First-principles data

Experiment gives bulk Ti3Al (P63/mmc) a band gap of 0 eV (metallic, no gap). We ran HSE12s on the Ti₃Al (100) surface (I4/mmm) (film thickness 7.9 Å) and found that its calculated band gap is 0.0 eV.
We ran MS-PBEl on a Hg dopant on an In site in In₂AlN₂As (Imm2) (1 of 10 replaced) (remark: doubtful: it includes the strain energy of another functional's geometry) and found that its substitution energy is 1.9 eV.
We ran HSE06 on a Pt dopant on a Zn site in chalcopyrite ZnSiAs₂ (1 of 10 replaced) and found that its lattice constant a is 5.676 Å, its lattice constant c is 10.73 Å, its mean distance from the doped site to its 4 nearest neighbours is 2.426 Å and its change in volume per atom is -0.265 %.
When a sheet of As2SSe2 (R-3m) (2 layers) is calculated with PBEsol+D3(BJ), the ionization potential is 5.1 eV.
We ran r²SCAN+D3(BJ) on an ultrathin sheet of Sn₂Se₃ (R-3m) (3 monolayers) and found that its work function is 5.0 eV.
When Ba₂ScTiO₆ (Fm-3m) is calculated with HSE06, the density of states within about 0.4 eV of the Fermi level is 0.314 states/eV per atom, the spin polarisation near the Fermi level is -94.12 % and the largest spin moment on one atom is 0.198 μB.
When a Sn dopant on a Pt site in PtSbTe (P2₁3) (1 of 8 replaced) is calculated with r2SCAN, the lattice constant a is 6.693 Å, the mean distance from the doped site to its 6 nearest neighbours is 2.978 Å and the change in volume per atom is 4.089 %.
We ran vdW-DF3-opt2 on a neutral S vacancy (site 5 of 7) in TaW3S7Te (P1) (24-atom cell) and found that its density of states within about 0.4 eV of the Fermi level is 0.302 states/eV per atom.
We ran r2SCAN on Ru₃Co₂Rh₃ (Pmm2) and found that its density of states within about 0.4 eV of the Fermi level is 1.103 states/eV per atom, its spin polarisation near the Fermi level is 2.40 %, its largest spin moment on one atom is 1.939 μB and its energy of mixing from Ru3Rh5 and Ru3Co5 in the Pmm2 structure is 27.42 meV/atom.
When a Fe dopant on a Cr site in WMo₂Cr (P4/mmm) (1 of 8 replaced) is calculated with r²SCAN+rVV10, the largest spin moment on one atom is 2.789 μB.
We ran PBEsol on an Ag dopant on a Pt site (next to 3 Co, 7 Ni and 2 Pt) in Co₂Pt₃Ni₄ (C2/m) (1 of 12 replaced) and found that its density of states within about 0.4 eV of the Fermi level is 1.211 states/eV per atom, its spin polarisation near the Fermi level is -54.50 %, its net spin moment of the cell is 29.44 μB and its largest spin moment on one atom is 1.885 μB.
We ran LDA on a neutral Zn-on-Sb antisite in SrZnSbF (P4/nmm) (32-atom cell, from the pure elements) (remark: doubtful: it includes the strain energy of another functional's geometry) and found that its defect formation energy is 2.2 eV.
We ran LDA on a neutral Al vacancy (site 3 of 3) in AgAl₅ (P4/mmm) (calculated in a cell of 24 atoms) and found that its density of states within about 0.4 eV of the Fermi level is 0.394 states/eV per atom.
We ran PBEsol on Tl4InBr5 (I4/m) and found that its lowest optical phonon at the zone centre (negative if imaginary) is 13.16 cm⁻¹.
We ran PBEsol+DMFT on Ti2AlN (P63/mmc) and found that its largest lasting moment of a d shell in the paramagnet is 0.059 μB and its largest instantaneous moment of a d shell is 1.554 μB.
When ordered W₀.₃₇₅Mo₀.₆₂₅ (P4mm) is calculated with r2SCAN, the lattice constant a is 4.466 Å and the lattice constant c is 6.317 Å.
When Mg₁₁PbNb₄Ir₁₆ (I4/mmm) is calculated with LDA, the density of states within about 0.4 eV of the Fermi level is 0.211 states/eV per atom.
When a slab cut parallel to the (11-20) plane of ordered Mg₀.₂₅Zn₀.₇₅Te (around 11 angstroms thick, outermost tellurium swapped out for oxygen) is calculated with PBEsol, the electron affinity is 3.5 eV.
When Cl substituting for O (5-fold site) in NaLiCO3 (P-62m) (1 in 18) is calculated with HSEsol, the calculated widest gap near the Fermi level is 3.128 eV, the calculated gap between filled and empty levels is 3.128 eV, the net spin moment of the cell is 1 μB and the largest spin moment on one atom is 0.291 μB.
We ran r²SCAN+D4 on a neutral As-on-Sb antisite in Al4P2AsSb (Amm2) (48-atom cell) and found that its calculated widest gap near the Fermi level is 0.939 eV and its calculated gap between filled and empty levels is 0.939 eV.
We ran PBEsol+DMFT on the Fe₂Al (0001) surface (P-3m1) (film thickness 12.7 Å) and found that its largest lasting moment of a d shell in the paramagnet is 2.324 μB and its largest instantaneous moment of a d shell is 2.552 μB.
We ran HSE06 on Ni3RuCo4Si3Ge (Pm) and found that its density of states within about 0.4 eV of the Fermi level is 0.265 states/eV per atom, its spin polarisation near the Fermi level is -5.97 % and its largest spin moment on one atom is 1.908 μB.
We ran PBEsol on the (110) surface of RhPdZnGa (F-43m) (4.2 Å film) and found that its density of states within about 0.2 eV of the Fermi level is 0.420 states/eV per atom.
We ran r2SCAN on HfTiPd (P4/mmm) and found that its density of states within about 0.4 eV of the Fermi level is 0.678 states/eV per atom.
We ran PBEsol on InVSe₂ (P-6m2) and found that its bulk modulus is 56 GPa.
When a neutral Rh-on-Cr antisite in CrRh7 (Fm-3m) (32-atom cell) is calculated with PBEsol+DMFT (remark: doubtful: differences from other cells or methods may come from unequal k-meshes, smearings or other settings), the largest lasting moment of a d shell in the paramagnet is 1.699 μB and the largest instantaneous moment of a d shell is 2.669 μB.
When the (100) surface of MgSnN2 (Pna21) (14.8 Å film) is calculated with LDA, the ionization potential is 4.7 eV.
When TlSbO₄ (Cmmm) is calculated with HSE03, the calculated smallest direct gap is 0.873 eV.
When a Hf dopant on an Y site in YRh₂PtB (P2/m) (1 of 6 replaced) is calculated with HSE06, the density of states within about 0.4 eV of the Fermi level is 0.260 states/eV per atom.
We ran HISS on a neutral Li vacancy in a sheet of LiZnCl₃ (calculated in a cell of 40 atoms) and found that its calculated widest gap near the Fermi level is 6.250 eV, its net spin moment of the cell is 1 μB and its largest spin moment on one atom is 0.335 μB.
When the Ba₂OHI (100) surface (C2/m) (film thickness 12.2 Å) is calculated with HISS, the electron affinity is 1.2 eV.
When the (110) surface of Sc5In4Ga (P4/mmm) (9.0 Å film) is calculated with PBEsol, the density of states within about 0.2 eV of the Fermi level is 0.952 states/eV per atom.